Simulation summary

We ran RPBE on oxygen diffusing along a symmetric Σ3 (111)[1-10] tilt boundary in FCC rhodium (remark: the same calculation in r2SCAN missed its lab check) and found that its total activation energy for diffusion along [1-10] is 1.24 eV, its total activation energy for diffusion along [11-2] is 1.24 eV, its activation energy difference relative to bulk diffusion, along the easiest direction is -0.09 eV and its segregation-corrected activation energy difference, Q_gb + E_seg − Q_bulk (easiest direction) is -0.12 eV.

We ran HSE06 ΔSCF on r2SCAN+rVV10 geometries on a Si atom (in Cl5Si2; bonded to 2 Cl and Si, and to O of the surface) of reacted Si2Cl6 (split into Cl5Si2 (on O) and Cl (with no bond to the surface)) on HfO2 (amorphous, 6.7 surface OH per nm²) (θ = 0.84 nm⁻²) (remark: its lab check passed, but had no case like this; one small patch, and a learned potential made the glass; other products may be lower) and found that its binding energy E_b of the silicon 2p3/2 level with respect to the vacuum level of the surface without adsorbates (calibrated to one measured line) is 106.99 eV.

When the reaction O-H* + HfI4 → O-HfI3* + HI (first ligand exchange) on hydroxylated (101) surface of α-cristobalite SiO2, 4.9 OH nm⁻², all single silanols (in-plane supercell area 1.63 nm²) is calculated with RPBE//r2SCAN+rVV10 (remark: r2SCAN+rVV10 missed its lab check on barriers; a lower path may exist), the activation energy from the adsorbed state is 0.87 eV, the apparent activation energy (TS relative to the separated reactants) is 1.05 eV, the backward barrier from an intermediate is 0.66 eV and the effective energy barrier including the desorption step (largest climb from any state to any later state) is 1.05 eV.

When an O atom (neighbours Ga at 1.88 Å (which has 4 O), Ga at 1.95 Å (6 O), In at 2.08 Å (5 O); H at 2.21 Å; 2.21 Å from the defect) at an O vacancy holding two H (charge +1; as two H on metals; the missing O was bonded to 1 In and 3 Ga; nearest metals Ga at 2.1 Å, Ga at 2.3 Å, In at 2.3 Å, Ga at 2.9 Å and In at 3.6 Å) in a-InGaO (In:Ga = 1:5) is calculated with LAK on r2SCAN geometries (remark: a learned potential made the glass; the structure isn't a minimum in HSE06; this form is never the stable one in HSE06), the s-projected atomic spin population (PAW sphere) is 0.004 electrons and the p-orbital spin population in the atom's PAW sphere is 0.100 electrons.

When the half-cell reaction [Ti(OH)3(H2O)3]⁺ + H⁺ + e⁻ → [Ti(OH)2(H2O)4]⁺ in water is calculated with ωB97M-V/C-PCM//B3LYP-D4 with no outer waters (remark: the same calculation in ωB97M-V/SMD missed its lab check), the standard reduction potential on the SHE scale is -0.06 V.

We ran LDA on r2SCAN+rVV10 geometries on an isolated slab of 10 cation layers cut parallel to the (010) plane of β-Ga2O3 (space group C2/m) (indices for (a, b, c) = (12.2, 3.0, 5.8) Å, 10 H2O(ads) per 69 Å² on each side) (remark: the same calculation in r2SCAN+rVV10 missed its lab check) and found that its γ_surf (mean of both faces, relative to the crystal and free H2O at 0 K) is -1.72 J m⁻² and its average adsorption energy E_ads per H2O molecule, referenced to the clean slab (negative if favourable) is -1.441 eV.

We ran transition-state theory on optB88-vdW//r2SCAN+rVV10 on the reaction Ru(chd)(CO)3 → Ru(chd)(CO)2* + CO* (Ru(chd)(CO)3 = tricarbonyl(1,3-cyclohexadiene)ruthenium) on bare molybdenum(110) (cell footprint 1.12 nm², gas pressure set to 10 Pa) (remark: r2SCAN+rVV10 missed its lab check on sticking probabilities; the product can fall back, so it assumes a further step that takes 1 s) and found that its log₁₀ of the net reaction rate per surface site (s⁻¹) at 150 °C, side reactions ignored is 1.7, its log₁₀ of the net reaction rate per surface site (s⁻¹) at 250 °C, side reactions ignored is 1.5, its log₁₀ of the net reaction rate per surface site (s⁻¹) at 350 °C, side reactions ignored is 1.3 and its log₁₀ of the net reaction rate per surface site (s⁻¹) at 450 °C, side reactions ignored is 1.2.

When an H atom (neighbours Zn at 1.73 Å (which has 4 O), Zn at 1.76 Å (4 O); nearest O at 2.44 and 2.47 Å) at interstitial H (charge 0; as H on metal; nearest metals Zn at 1.7 Å, Zn at 1.8 Å, Zn at 2.9 Å, Zn at 3.2 Å and Zn at 3.2 Å) in a-InZnO (In:Zn = 1:5) is calculated with HSE06 on r2SCAN geometries (remark: a learned potential made the glass; this form is never the stable one in HSE06), the s-projected atomic spin population (PAW sphere) is 0.188 electrons.